Calculated properties

With hybrid DFT (HSE06), we obtain for S on Ge's site next to Si on Ge's site in diamond-cubic Ge (Fd-3m) (at the measured lattice, charge +1, spin 1/2, about Cs symmetry, nucleus: Ge with 3 Ge at 2.42 Å, with the most spin) (remark: the isotropic part lacks core polarization) a ⁷³Ge hyperfine principal value A1 (ordered by increasing magnitude) of -144 MHz, an intermediate-magnitude principal value of the ⁷³Ge hyperfine tensor of -144 MHz and a ⁷³Ge principal hyperfine coupling constant (largest in magnitude) of -214 MHz.

With DFT (r2SCAN), we obtain for an O atom (bonded to 1 In and 2 Ga at 1.84 to 2.16 Å) (the higher in coupling of 2 such) in a-InGaO (In:Ga = 1:2) (pristine structure from quench run 5) (remark: such values missed their lab check; a learned potential made the glass) a ¹⁷O C_Q of 6.06 MHz and an EFG tensor asymmetry of 0.28.

Calculations on a Zr atom (bonded to 3 N and 5 C, and to Al of the surface) of intact adsorbed ZrCp(NMe2)3 on bare Al(111) surface (coverage 0.91 × 10¹⁴ cm⁻²) with PBEsol ΔSCF on r2SCAN+rVV10 geometries (remark: its lab check passed, but had no case like this; partly dissociated, with a bond stretched by over 18%; its calibration, in a metal, may not carry over; less sure for a transition metal in a compound) yield a Zr 3d5/2 binding energy (referenced to the Fermi level, calibrated to one measured line) of 180.52 eV.

With harmonic transition-state theory on RPBE//rev-vdW-DF2, we obtain for the reaction Rh(C2H4)2(acac)* → Rh(C2H4)2* + acac* on Rh(111) precovered with 15.9 Zn per nm² (1.57 nm² cell, acac: acetylacetonate) (remark: DFT didn't follow the whole path; may be too fast, as any rise to the separated fragments isn't counted; the reactant is unbound in this method, so this means little) a log10(kf/s⁻¹) at 200 °C of -6.5, a log10(kf/s⁻¹) at 300 °C of -3.2 and a log10(kf/s⁻¹) at 400 °C of -1.0.

With RPBE on r2SCAN+rVV10 geometries, we obtain for Mn on free-standing pristine 1L 1H-WSe₂ under +6% biaxial strain (tensile) (remark: the same calculation in r2SCAN+rVV10 missed its lab check) an Eb at the lowest-energy site, relative to the free atom (positive = bound) of 1.52 eV and an energy at the penetration transition state, referenced to the free atom of -0.06 eV.

Calculations on a near-interface Ga vacancy, SiO₂ on the polar faces of GaN (GaN side of interface 2, the N-face (0001̄) of GaN facing SiO₂, 1.2 Å in, 4 N neighbours) with hybrid DFT (HSE06) (remark: one site in one model; the defect moves or rebonds away from this site; this method missed its lab check) yield a Fermi contact coupling of 14N at the atom carrying the most spin, charge state -2 of 38.6 MHz.

Calculations on a C_O-Naᵢ pair in low quartz (SiO₂) (lowest-energy configuration for each charge state) with DD-r2SCAN (remark: not checked against measurements) yield a minimum principal component of the elastic dipole tensor, charge state -1, Fermi level at the valence band maximum (positive for expansion) of 1.4 eV, an elastic dipole tensor, middle principal component, q = -1, EF at VBM, positive if the defect expands the lattice of 5.5 eV and a largest eigenvalue of the defect force-dipole tensor at charge -1, with the Fermi level at the valence band edge (positive when the defect expands the lattice) of 10.5 eV.

Calculations on an ordered monolayer of the phosphonic acid C6H7O3P (R-PO(OH)2 → RPO3* + H2, R = phenyl) on clean gold (111) surface (coverage 4.58 molecules nm⁻², 2 per surface cell) with rev-vdW-DF2 (remark: this kind of calculation missed its lab check; such changes were mostly too negative; without the herringbone reconstruction) yield an overlayer-induced change in work function ΔW of -0.22 eV.

With hybrid DFT (HSE06), we obtain for silicon substituted for carbon near the interface of SiO₂ with the (112̄0) face of 4H-SiC (distance to interface 1: 6.8 Å, within 4H-SiC, site coordination: 4 Si) (remark: one site in one model) a net spin moment, q = 0 of 0.00 μB, a Si–Si bond length, the shortest bond of the Si atom, in charge state 0 of 2.150 Å and an IAO charge of the Si atom, charge state 0 of -0.27 e.

Calculations on a C atom (in C8H25N4Zr; bonded to 3 H and N; one of 8 alike) of reacted Zr(NMe2)4 (turned into C8H25N4Zr (with H from the slab, on Hf and O)) on OH-terminated amorphous HfO₂ (6.7 OH nm⁻²) (coverage 0.84 × 10¹⁴ cm⁻²) with HSE06 ΔSCF on r2SCAN+rVV10 geometries (remark: not checked against measurements; one small patch, and a learned potential made the glass; other products may be lower) yield a C 1s BE shift relative to the average over 8 C atoms with 3 H and one N neighbor in free Zr(NMe2)4 molecules of -0.46 eV.

Calculations on the aqueous hydrolysis of the Si-O bond of the silicon cluster model SiH₂(SiH₃)-OH (+3 explicit H2O, pure H2O, associative) with PBE0-D3(BJ)/SMD//B3LYP-D4 (remark: this method missed its lab check) yield a Δ‡G at 25 °C (greatest increase from the reactants or any preceding local minimum) of 88.3 kJ mol⁻¹ and a log10 of the reaction rate per bond in 1/s from the Eyring equation for pure water at 25 °C of -2.7.

Calculations on polar orthorhombic (Pca21) HfO2 with Ba on 6.25% of the cation sites and compensating vacancies on 3.12% of the O sites ((001) film at -2% biaxial strain, one quasi-random Hf30Ba2O62 cell) with DFT (LDA) (remark: not checked against measurements) yield an a-axis length of 5.121 Å, a b-axis lattice constant of 4.873 Å and a unit-cell dimension along the c axis of 5.126 Å.

With DFT (r2SCAN), we obtain for a Li_Nb center in tetragonal N3 Nb4 (I4/mmm) (most favorable crystallographically distinct site) (remark: not checked against measurements) a defect formation energy of dissolved Li, chemical potentials fixed by bulk Li and bulk Nb of 0.07 eV.

With LAK on r2SCAN geometries, we obtain for SiGe (F-43m) with 6.25% of the Si atoms replaced by Mg (1.5×10²¹ cm⁻³) (ordered alloy, neutral dopants in a periodic supercell, undoped r2SCAN lattice parameters, without SOC) (remark: not checked against measurements) a Fermi level depth below the valence band maximum (undoped host, rigid-band approximation, same hole concentration) of 0.660 eV and an electronic density of states at EF from the undoped band structure, held rigid with the same number of valence band holes of 7.8e+21 per eV per cm³.

Calculations on the first transition state in the aqueous cleavage of the Si-O bond of Si(OH)2F-OSi(OH)3 (a cluster model of SiO2) by H3PO4 (6 further explicit waters, etchant at 1 mol/L, associative path; at this point: Si-O forms) with ωB97M-V/SMD//B3LYP-D4 yield a Wiberg bond index of the Si–O bond to the leaving group of 0.72, a net atomic charge of the silicon centre from intrinsic atomic orbitals of 1.96 e, a partial charge on the leaving oxygen from intrinsic atomic orbital analysis of -1.02 e and a Wiberg bond index (WBI) for the incipient Si–O bond of 0.21.

With RPBE on r2SCAN geometries, we obtain for Fe migration by the vacancy mechanism in NiSi2 (Fm-3m) (on Ni's site, paired with a vacancy of Ni) (remark: the same calculation in r2SCAN missed its lab check) an activation energy of diffusion at a fixed vacancy concentration of 3.90 eV.

Calculations on the step along [01-1] (that of faces tilted towards (111)) on the (211) surface of W (Im-3m) (unreconstructed, one layer high, from the vicinal (433) surface with terraces 6.4 Å wide, for the W atom with 7 neighbours within 3.28 Å) with DFT-PBEsol yield a z − z_bulk (z along the outward normal of the vicinal surface) of -0.26 Å, an average bond length change relative to bulk of -4.5 % and an occupied d-band center relative to the Fermi level of -2.12 eV.

With r2SCAN+rVV10, we obtain for GaMe3 adsorbed on fluorinated rutile GeO2(110), with 5.6 terminal F and 5.6 bridging F per nm² (molecularly adsorbed at 0.93 per nm²) (remark: the gap nearly closes, so it's sensitive to the cell and method) an E_ads,nl (nonlocal dispersion part of the adsorption energy) of -0.32 eV.

Calculations on the aqueous cleavage of the Si-O bond of Si(OSiH3)(OH)2-OSiH3 (a cluster model of SiO2) by HF2⁻ (no further explicit waters, etchant at 1 mol/L, associative path) with ωB97M-V/C-PCM//B3LYP-D4 (remark: this method missed its lab check; the change with temperature is unreliable; with so few waters the barrier may be far off) yield a per-bond log10 TST rate (rate in s⁻¹) for 1 M etchant at T = 80 °C of 6.7.

Calculations on the reaction Pd* + 2 Cl* + 2 THF(g) → Pd vacancy + PdCl2(THF)2(g) at a top Pd atom (originally bonded to 4 Cl) on α-PdCl₂(110) slab (1.55 nm² surface cell) with RPBE//r2SCAN+rVV10 (remark: not checked against measurements) yield an overall reaction energy, normalized per atom removed of 1.09 eV.

Calculations on the O atom (of those within 4 Å) whose 1s level changes most at an O vacancy (charge 0) in amorphous mixed oxide of indium, gallium and zinc in the atomic proportions 1:1:2 with LAK with a full core hole on r2SCAN geometries (remark: such values missed their lab check; a learned potential made the glass; some sites may ionize in a larger cell; some sites aren't minima in HSE06; some sites include a lasting rearrangement of the glass) yield a 1σ spread in the O K-edge centroid shift across 32 sites of 0.23 eV, a ⟨ΔE_centroid⟩ (O K-edge XAS, same atom with defect minus without, mean over the 4 sites bonded to 2 Ga and 1 Zn) of 0.22 eV, a ⟨ΔE_centroid⟩ (O K-edge XAS, same atom with defect minus without, mean over the 3 sites bonded to 1 Ga and 3 Zn) of -0.14 eV, a per-atom defect-induced shift of the O K-edge centroid, averaged over the 3 O sites coordinated by 1 In, 1 Ga and 1 Zn of 0.15 eV, a per-atom defect-induced shift of the O K-edge centroid, averaged over the 7 O sites coordinated by 1 In, 1 Ga and 2 Zn of -0.11 eV and a ⟨ΔE_centroid⟩ (O K-edge XAS, same atom with defect minus without, mean over the 3 sites bonded to 1 In and 3 Zn) of 0.08 eV.

Calculations on the reaction Al(CH3)2Cl* → Al(CH3)2* + Cl* on Al-terminated γ-TiAl(110) precovered with 17.5 Al per nm² (surface cell area 1.37 nm²) with harmonic transition-state theory on RPBE//rev-vdW-DF2 (remark: may be too fast, as any rise to the separated fragments isn't counted) yield a reactive sticking coefficient at 300 °C (log10) of -2.8.

With DFT (r2SCAN), we obtain for a Mn_Ga-Sn_Ga pair in α-GaN (lowest-energy configuration for each charge state) (remark: not checked against measurements) a minimum principal component of the elastic dipole tensor, charge state +1, Fermi level at the valence band maximum (positive for expansion) of 4.6 eV, an elastic dipole tensor, middle principal component, q = +1, EF at VBM, positive if the defect expands the lattice of 11.4 eV and a largest eigenvalue of the defect force-dipole tensor at charge +1, with the Fermi level at the valence band edge (positive when the defect expands the lattice) of 14.7 eV.

Calculations on a Mg_B center in cubic B1 N1 (F4̄3m) (total spin moment of 2 μB in the +1 charge state and 1 μB in the 0 charge state) with hybrid DFT (HSE06) (remark: from an extrapolated curve; such values missed their lab check) yield a reorganisation energy λ for q = +1, starting at the q = 0 equilibrium geometry of 0.29 eV and a SHR in charge state +1, from the geometry of charge state 0 of 2.8.